rev-vdW-DF2//r2SCAN+rVV10 predicts that the reaction O-H* + HfCl4 → O-HfCl3* + HCl at a full inhibitor layer of (dimethylamino)trimethylsilane (bound by SiMe3(NMe2) + H* → SiC3H9* + C2H7N; 2.5 per nm²), less one molecule per cell, on OH-terminated amorphous HfO$_{2}$ (6.7 OH nm⁻²) (lateral cell area: 1.19 nm²) (remark: not checked against measurements; one patch of a glass that a learned potential made; other bonds change too) has a ΔE, separated reactants → separated products of -0.62 eV.

r2SCAN+rVV10 predicts that initially bare Cu(111), after adsorbing 6.1 F per nm² (0.66 nm² cell) (remark: from a provisional projection) has a bond-averaged F–Cu ICOHP for added F with 3-fold Cu coordination in an fcc hollow of -1.07 eV and an avg. F-Cu ICOBI bond order (fcc hollow, added F bonded to 3 Cu) of 0.11.

LAK on r2SCAN geometries predicts that a Zn atom (bonded to 4 O; 3.43 Å from the defect) at interstitial H (charge -1; as a hydroxyl; nearest metals Zn at 2.4 Å, Ga at 2.5 Å, In at 2.5 Å, In at 2.8 Å and Ga at 3.2 Å) in low-density a-InGaZnO$_{4}$ (ρ = 5.53 g/cm³) (remark: such values missed their lab check; a learned potential made the glass; metals trap two of the electrons, and in HSE06 such forms are almost never as stable as charge +1; includes a lasting rearrangement of the glass) has a ⁶⁷Zn C_Q of -20.4 MHz.

ωB97M-V//PBE0-D3(BJ) predicts that the gas-phase reaction Rh(tfac)3 + H2 → RhH(tfac)2 + Htfac (tfac: trifluoroacetylacetonato) (remark: not checked against measurements; oxidative addition wasn't searched) has a one-step enthalpic barrier at 298 K, measured from the isolated reactants of 148.1 kJ/mol, a one-step free-energy barrier at T = 298 K and p = 1 bar, measured from the isolated reactants of 181 kJ/mol, a one-step free-energy barrier at T = 500 K and p = 1 bar, measured from the isolated reactants of 203 kJ/mol and a one-step free-energy barrier at T = 700 K and p = 1 bar, measured from the isolated reactants of 225 kJ/mol.